DFT results

compound & symmetry & case & theory & arsenic-75 quadrupolar coupling constant C$_{Q}$ [MHz] & Voronoi spin population of the atom [electrons] \\
\hline
zinc-blende GaAs & F-43m & W on Ga's site, charge +1, spin 1, about Td symmetry, nucleus: As with 4 Ga at 2.45 to 2.46 Å, 4.72 Å from the atom with the most spin, mean of 12 alike & PBEsol on HSE06 geometries & -3.12 & 0.006 \\